Computed values

formula & symmetry & method & remark & magnetic moment [μB per atom] & measured \\
\hline
monoclinic Ca1 Mn3 O6 & C2/c, No. 15 & r2SCAN+U & - & 0.00 & - \\
ThV2O6 & Cmmm & r2SCAN & the magnetic order is undecided & 0.22 & - \\
rhombohedral Mn1 Ni1 O2 & R3̄m, No. 166 & PBE & - & 0.00 & - \\
monoclinic TlSbTe₂ (thallium antimony ditelluride) & C2/m, No. 12 & r2SCAN+rVV10 & - & 0.00 & - \\
tetragonal Mg1 N1 Ni1 & P4₂/mmc, No. 131 & PBE & - & 0.00 & - \\
orthorhombic Al2 Be2 O5 & Cmc2₁, No. 36 & r2SCAN & - & 0.00 & - \\
hexagonal Sc3In & P63/mmc & PBE & - & 0.36 & saturation moment per atom 0.03 μB \\
monoclinic F6 Mn1 Tc1 & P2/c, No. 13 & r2SCAN & - & 0.00 & - \\